Calculated properties

Within RPBE//rev-vdW-DF2, the decomposition of adsorbed RuO(chd) to adsorbed RuO and adsorbed 1,3-cyclohexadiene on Ru(10-11) (chd: 1,3-cyclohexadiene) (remark: the path may rise further; only an estimate, as no saddle converged) is found to have a barrier height from the adsorbed reactant to the transition state of 0.75 eV.